Calculated properties

hexagonal gallium mononitride, complex formed by Li at the Ga position and O at the N position (Li$_{\mathrm{Ga}}$–O$_{\mathrm{N}}$), charge +1, spin 1, about C1 symmetry, nucleus: Ga with 4 N at 1.93 to 1.95 Å, 1.95 Å from the atom with the most spin, the 3rd highest in isotropic coupling's size of 3 such
functional: DD-PBE0 on HSE06 geometries
quadrupole coupling eQVzz/h of ⁶⁹Ga: 12.9 MHz
net spin on the atom (in its Voronoi cell): -0.003 electrons

beta-Ga2O3 (C2/m), Al on Ga's site next to Li on Ga's site, charge -1, spin 1/2, on the Ga site with 4 O at a mean 1.84 Å and the Ga site with 6 O at a mean 2.00 Å, about C1 symmetry, nucleus: Ga with 4 O at 1.83 to 1.86 Å, 4.27 Å from the atom with the most spin
functional: DD-PBE0 on HSE06 geometries
quadrupole coupling eQVzz/h of ⁶⁹Ga: 15.5 MHz
net spin on the atom (in its Voronoi cell): 0.000 electrons